Calculated properties

Formula  Space group  Case  Functional  Remark  Result
RuNi3Cu2  P3m1  -  PBEsol  -  formation energy 0.1 eV/atom
r-TiAl2  -  titanium-site tantalum, 1 in every 8 substituted  MS1  -  density of states within about 0.4 eV of the Fermi level 0.434 states/eV per atom
K2UO4  I4/mmm  (001)-oriented surface, 6.6 Å thick layer  HSE06  -  mean distance to the nearest neighbour 2.260 Å; distance between the film's outermost nuclei 3.874 Å; shortest distance between two atoms 1.885 Å
Pd3Ag4  Immm  (100) surface, 4.2 Å film  PET-OMat-S (machine-learned potential)  -  surface energy 1.2 J/m2
MnAl2  Fddd  (010) surface, 3.9 Å film  r2SCAN  -  net magnetic moment 1.3 μB/atom
stannite-type Cu2HgGeTe4  -  (100)-oriented surface, 15.3 Å thick layer  LDA  -  work function 4.9 eV
NbMnPd2  P4/mmm  niobium-site vanadium, 1 in every 8 substituted  r2SCAN+rVV10  doubtful  substitution energy 0.7 eV
tetragonal SrCuO2  -  copper-site gallium, 1 in every 8 substituted  vdW-DF-cx  -  density of states within about 0.4 eV of the Fermi level 0.160 states/eV per atom
TaIr  Pmma  (001) surface, 14.4 Å film  r2SCAN+SOC  -  work function 4.5 eV
TiCrN  P4/nmm  neutral N vacancy, 24-atom cell, from the pure elements  PET-OMat-S (machine-learned potential)  -  formation energy 3.0 eV
ScNi2Ge2  I4/mmm  (100)-oriented surface, 3.9 Å thick layer  r2SCAN  -  density of states within about 0.2 eV of the Fermi level 0.631 states/eV per atom
SnGeIn4Se8  R3m  neutral In-on-Se antisite (next to 1 Ge and 3 In), 28-atom cell, from the pure elements  r2SCAN  -  formation energy 1.3 eV
CoPdZrSi2  F222  -  AM05  -  calculated band gap 0.0 eV
alpha2-Ti3Al  -  aluminum-site gold, 1 in every 6 substituted  HSE06  -  calculated gap between filled and empty levels 0.000 eV
LaTa4O12  Im-3m  neutral hydrogen interstitial, 34-atom supercell  r2SCAN+D3(BJ)-ATM  -  density of states within about 0.4 eV of the Fermi level 0.366 states/eV per atom
wurtzite CdSe  -  selenium-site tin, 1 in every 18 substituted  r2SCAN  -  substitution energy 3.7 eV
Hg2SnGeAs4  I-4  -  PBEsol  -  calculated band gap 0.0 eV
SrIr2Si2  I4/mmm  (100)-oriented surface, 16.4 Å thick layer  BLYP  -  density of states within about 0.2 eV of the Fermi level 0.450 states/eV per atom
CaSnF6  Fm-3m  (001)-oriented surface, 8.4 Å thick layer  HSE06  -  surface energy 0.3 J/m2
Pd4Ag  Immm  -  PBEsol+DMFT  -  largest lasting moment of a d shell in the paramagnet 0.134 μB; largest instantaneous moment of a d shell 0.710 μB; mass enhancement of the quasiparticles 1.244
Pt5Al  P4/mmm  (110)-oriented surface, 7.9 Å thick layer  r2SCAN  doubtful  density of states within about 0.2 eV of the Fermi level 0.884 states/eV per atom
LaCuO3  R-3c  Ra substituting for La, 12.5% Ra  HSE06  doubtful  density of states within about 0.4 eV of the Fermi level 0.157 states/eV per atom
MoPd2  Immm  -  r2SCAN  -  volume 15 Å³/atom
Rb2PdF5  P4/mmm  fluorine-site bromine (6-fold site), 1 in every 20 substituted  LAK  doubtful: it includes the strain energy of another functional's geometry  substitution energy 2.8 eV